| crystal | space group | system | functional | remark | result |
|---|---|---|---|---|---|
| SnGeSi6 | P-42m | at 1 GPa | GFN1-xTB (tight binding) | without LO-TO splitting | highest Γ-point phonon frequency 455 1/cm |
| ScCu2InO4 | P2/m, No. 10 | +0.5% biaxial strain in the (001) plane | GGA-PBE | - | E(ε) − E(0) 0.325 meV/atom; mean in-plane stress σ∥ (positive = tensile) 0.902 GPa |
| Na5LiS6 | Amm2, No. 38 | - | r²SCAN | - | hole effective mass (harmonic mean over directions) 0.967 m₀ |
| GeInSbTe4 | - | free-standing 2D crystal, on the lattice of GeBiSbTe4 | GGA-PBEsol | doubtful | E_vac − E_CBM 4.87 eV |